MACE-MPA-0 (machine-learned potential) predicts that C2SiTi (space group P3m1, #156) has an elastic stiffness constant C44 of 47.79 GPa, a ν_H of 0.330, a speed of sound (longitudinal, polycrystalline) of 8.360 km s⁻¹, a shear sound speed (polycrystalline) of 4.209 km s⁻¹ and a θ_D^el of 616.5 K. PBE+D3(BJ) gives Ga2SeTe (space group P-6m2, #187) an elastic stiffness constant C44 of 10.10 GPa. SevenNet-0 (machine-learned potential) predicts that CN2Nb6 (space group P312, #149) has an elastic stiffness constant C44 of 73.43 GPa, a ν_H of 0.381, a speed of sound (longitudinal, polycrystalline) of 6.774 km s⁻¹, a shear sound speed (polycrystalline) of 2.974 km s⁻¹ and a θ_D^el of 414.9 K. PET-MAD-S 1.6 (machine-learned potential) gives Ga3Pt2Sn (space group R3m, #160) an elastic stiffness constant C44 of 16.97 GPa. PET-MAD-S 1.6 (machine-learned potential) gives CLi6Se (space group P-6m2, #187) an elastic stiffness constant C44 of 15.68 GPa. PET-OMat-S (machine-learned potential) predicts that Al5As3GaP3 (space group P3m1, #156) has an elastic stiffness constant C44 of 36.21 GPa, a ν_H of 0.255, a theoretical Vickers hardness (H_v, empirical model) of 6.452 GPa, a speed of sound (longitudinal, polycrystalline) of 6.318 km s⁻¹, a shear sound speed (polycrystalline) of 3.622 km s⁻¹ and a θ_D^el of 426.3 K. PET-MAD-S 1.6 (machine-learned potential) predicts that YInN2 (space group P4/mmm) has an elastic stiffness constant C44 of 105.0 GPa, a ν_H of 0.228, a speed of sound (longitudinal, polycrystalline) of 6.592 km s⁻¹, a shear sound speed (polycrystalline) of 3.913 km s⁻¹ and a θ_D^el of 538.5 K. PET-MAD-S 1.6 (machine-learned potential) predicts that Ba3ZnP2S (space group P4/mmm) has an elastic stiffness constant C44 of 6.47 GPa.